First-principles data

[MS1] cesium palladium selenide (Cs2PdSe2) (space group Immm, No. 71): cell volume per atom = 33.5 Å³/atom
[PBEsol] cerium iron germanide (CeFeGe3) (space group I4mm, No. 107), at p = 2.5 GPa: cell volume per atom = 17.2 Å³/atom
[BEEF-vdW] indium aluminum phosphide (InAlP2) (space group P-4m2, No. 115): cell volume per atom = 23.5 Å³/atom
[HSE06] InSn intermetallic (space group P4/mmm, No. 123): cell volume per atom = 27.4 Å³/atom
[MACE-MPA-0+D3(BJ) (machine-learned potential)] RuSrTeO6 (space group P312, No. 149): cell volume per atom = 14.4 Å³/atom
[PET-MAD-S 1.6 (machine-learned potential)] aluminum indium fluoride (AlInF4) (space group C2/c, No. 15): cell volume per atom = 13.3 Å³/atom
[r2SCAN] potassium sodium cadmium sulfide (KNaCdS2) (space group I-4m2, No. 119): cell volume per atom = 25.7 Å³/atom
[AM05] barium manganese rhodium phosphide (BaMnRhP2) (space group I-4m2, No. 119): cell volume per atom = 18.6 Å³/atom